Within r2SCAN+rVV10, substitutional palladium on the magnesium site (PdMg) (3-fold site) in magnesium boron nitride (Mg3BN3) (P6_3/mmc, no. 194) (1 out of 24) is found to have a net spin magnetization integrated over the cell of 2 Bohr magnetons and a highest spin moment of any atom of 0.869 Bohr magnetons. Ga2 In1 P2 Sb1(010) surface (Imm2, no. 44) (slab thickness = 6.2 Å) was studied in DFT (PBEsol), where its calculated electronic band gap equals 0.0 eV. Sr2TiRuO6 (Fm-3m) was studied in SevenNet-0 (machine-learned potential), where its enthalpy of formation equals -2.5 eV atom⁻¹. Within DFT (PBEsol), a film with its surfaces parallel to the (001) planes of Mn2 Zn5 (~10 Å thick ({11-23} of the parent hexagonal lattice), outermost Mn replaced by Ni) is found to have an E_vac − EF of 4.3 eV. Within HSE06 hybrid DFT, Au1 Hf1 N1(10-11) surface (R-3m, no. 166) (slab thickness = 12.1 Å) (remark: doubtful: the cells may differ in a second way, such as a distortion that only some of them made, so their differences needn't come from the stated change) is found to have an E_vac − E_CBM of 4.2 eV. Within DFT-LDA, substitutional gold on the palladium site (AuPd) in La2 O5 Pd2 (P4_2/m, no. 84) (1 out of 8) is found to have a net spin magnetization integrated over the cell of 0.967 Bohr magnetons and a highest spin moment of any atom of 0.337 Bohr magnetons. Within SCAN+rVV10, Al1 Co2 Ir1 Y2 (C2/m, no. 12) is found to have a cell volume per atom of 16 Å3/atom. Within optB88-vdW, In3 Mg2 Pd2(100) surface (C2/m, no. 12) (slab thickness = 13.7 Å) is found to have a calculated electronic band gap of 0.0 eV. Within HSE06 hybrid DFT, substitutional tin on the zinc site (SnZn) in wolframite-type zinc tungstate (1 out of 4) is found to have a substitution energy E_sub of 2.0 eV. Within r2SCAN meta-GGA, Ta substituting for V (6-fold site) in V4C3Si (P63/mmc) (4.17% Ta) is found to have a lattice constant a of 2.941 angstrom, a lattice parameter c of 21.77 angstrom, an avg. dopant–NN distance (6 neighbors) of 2.147 angstrom and a change in cell volume per atom of 1.182 %. A film with its surfaces parallel to the (0001) planes of iron (Fe) (ca. 8 Å thick, outermost iron exchanged for silver) was studied in DFT-LDA, where its net spin moment equals 0.2 Bohr magnetons per atom. Within DFT (PBEsol), Ag1 Cu2 Zn3(110) surface (P4/mmm, no. 123) (slab thickness = 4.0 Å) (remark: doubtful) is found to have a mean density of states in a window of roughly ±0.2 eV centred on EF of 0.391 states/eV per atom. Within r2SCAN+D3(BJ)+SOC, the (001) surface of Mg6Ga5Al (Immm) (6.4 Å film) (remark: doubtful) is found to have a mean density of states in a window of roughly ±0.2 eV centred on EF of 0.313 states/eV per atom. PdNi2B (Cmcm) was studied in r2SCAN-L, where its mean density of states in a window of roughly ±0.2 eV centred on EF equals 0.619 states/eV per atom. Within r2SCAN meta-GGA, Al2 Cu1 Ru3(11-20) surface (P-3m1, no. 164) (slab thickness = 4.2 Å) is found to have a surface formation energy of 2.2 J/m2. Within r2SCAN meta-GGA, W substituting for Nb in NbGaF6 (P312) (1 in 6) is found to have a net spin magnetization integrated over the cell of 0.998 Bohr magnetons and a highest spin moment of any atom of 0.815 Bohr magnetons.